First-principles data

The O adatom on the (111) surface of Ir (space group No. 225) (unreconstructed, with the B step (close-packed, with a triangular microfacet), on the vicinal (332) surface with terraces 12.5 Å wide, one O per 8.1 Å of step) was studied in DFT-PBEsol (remark: the same calculation in r2SCAN+rVV10 missed its lab check), where its binding energy to the step (from its best terrace site to its best step site, positive if it gathers at steps) equals 0.67 eV, its change in the step energy per length (on moving the O from the terrace to the step) equals -83 meV/Å, its log10 of the ratio of its best step site's occupancy to its best terrace site's (dilute Boltzmann estimate at 25 °C) equals 11.4, its log10 of the ratio of its best step site's occupancy to its best terrace site's (dilute Boltzmann estimate at 200 °C) equals 7.2 and its log10 of the ratio of its best step site's occupancy to its best terrace site's (dilute Boltzmann estimate at 400 °C) equals 5.0.